Fe4Ir in #87 by r²SCAN+rVV10 → E_f -0.13 eV atom⁻¹